Computed values

| compound | space group | system | theory | result |
|---|---|---|---|---|
| GdGa2AlO6 | Cm | - | MACE-MPA-0 (machine-learned potential) | shear modulus (VRH average) 51.24 GPa; polycrystalline Young's modulus (Hill) 135.7 GPa; isotropic Poisson ratio (VRH) 0.324; speed of sound (longitudinal, polycrystalline) 5.889 km s⁻¹; polycrystalline transverse sound velocity 3.005 km s⁻¹; Debye temperature from elastic constants 434.5 K |
| Zr2NTe | Pmm2 | under biaxial strain of -1.5% in the (100) plane | PET-OMAD-S (machine-learned potential) | volume 18 Å³ per atom |